Crystal  Space group  Theory  Volumetric mass density [g/cm³]  Mean NN distance [Å]  Lattice parameter a [Å]  Length of lattice vector b [Å]  Lattice parameter c [Å]  Conventional unit cell angle β [degrees]
scandium aluminum nitride Sc2AlN3  C2/m  DFT (PBEsol)  4.256  2.119  9.733  4.371  6.151  108.6